{"compound": "alpha-quartz SiO2(10-10) carrying 7.6 vicinal silanols per square nanometre", "system": "band of the rock of CH3 bonded to Si (mixed with the antisymmetric Si-C stretch of CH3 bonded to Si; motion of the slab's own bonds; the 3rd highest in wavenumber of 3 such; 2 modes per cell) at the reacting site after the step O-H* + SiMe3(NMe2) → O-SiMe3* + HNMe2, cell area 1.3 nm²", "method": "DFT (PBEsol)", "remark": "such values missed their lab check in r2SCAN+rVV10; the product may have lower forms; less sure, as it couples to atoms that were held", "harmonic band position averaged over modes with intensities as weights [cm⁻¹]": 661}
{"compound": "amorphous In-Ga-O with In:Ga = 2:1", "system": "In atom (bonded to 6 O; 3.03 Å from the defect) at interstitial H (charge -1; as a hydroxyl; nearest metals In at 2.6 Å, In at 2.6 Å, Ga at 2.8 Å, Ga at 2.9 Å and In at 2.9 Å)", "method": "LAK on r2SCAN geometries", "remark": "such values missed their lab check, which had only other elements; a learned potential made the glass; it may ionize in a larger cell; metals trap two of the electrons, and in HSE06 such forms are almost never as stable as charge +1; includes a lasting rearrangement of the glass", "¹¹⁵In NQCC (C_Q) [MHz]": 264}
{"compound": "c-Si", "system": "pair made of indium at a substitutional site and carbon at a substitutional site, 0 charge state, S = 1/2, symmetry close to Cs", "method": "PBEsol on HSE06 geometries", "remark": "the cell is far too small for this state", "total carbon spin population [electrons]": 0.01, "total indium spin population [electrons]": 0.04, "total silicon spin population [electrons]": 0.95}
{"compound": "single Co adatom on monolayer h-BN under 3% of biaxial tension", "method": "transition-state theory on PBEsol with r2SCAN+rVV10's prefactor", "remark": "the same calculation in r2SCAN+rVV10 missed its lab check on barriers; a closer site of lower spin may have been missed", "per-path rate constant for hopping in the lowest-barrier direction at 25 °C [s⁻¹]": 3.3e+07, "per-path rate constant for hopping in the lowest-barrier direction at 100 °C [s⁻¹]": 3.3e+08, "per-path rate constant for hopping in the lowest-barrier direction at 250 °C [s⁻¹]": 4.7e+09, "per-path rate constant for hopping in the lowest-barrier direction at 400 °C [s⁻¹]": 2e+10}
{"compound": "bare In0.5Ga0.5As(110)", "system": "F atom (bonded to C; one of 6 alike) of intact adsorbed hexafluoroacetylacetone (enol), coverage 0.69 per nm²", "method": "PBEsol ΔSCF on r2SCAN+rVV10 geometries", "remark": "its lab check passed, but had no case like this; the alloy is an ordered stand-in", "F 1s BE (vs. E_vac of the adsorbate-free surface, one-point calibration to experiment) [eV]": 692.55}
{"compound": "bare AlN(10-10)", "system": "N atom (in C3H8N; bonded to 2 C, and to Al of the surface) of reacted Hf(NEtMe)4 (split into C9H24HfN3 (on Al and N) and C3H8N (on Al)), coverage 0.59 per nm²", "method": "PBEsol ΔSCF on r2SCAN+rVV10 geometries", "remark": "not checked against measurements; other products may be lower", "XPS chemical shift of N 1s referenced to N bonded to 2 C and one Hf in TEMAHf vapor [eV]": -0.02}
{"compound": "tetragonal ZrO2 (101) surface", "space_group": "P42/nmc", "system": "tetragonal structure, 17.8 Å slab, relaxed in the 1×1 cell, cut between atomic planes 1.17 Å apart, with O outermost on both sides, for the Zr atom 0.82 Å below the outermost atom", "method": "r2SCAN meta-GGA", "atomic displacement along the outward surface normal from the bulk-truncated position [Å]": 0.01, "lateral atomic relaxation from the bulk-truncated position [Å]": 0.11, "partial charge from Bader analysis [e]": 2.65, "shortest zirconium-oxygen distance [Å]": 2.043}
{"compound": "wurtzite GaN", "system": "pair made of sulfur on the nitrogen site and iron on the gallium site, charge q = 0, electron spin 2, symmetry ≈ Cs", "method": "DD-PBE0 on HSE06 geometries", "total iron spin population [electrons]": 3.53, "total gallium spin population [electrons]": 0.09, "total nitrogen spin population [electrons]": 0.33, "total sulfur spin population [electrons]": 0.06}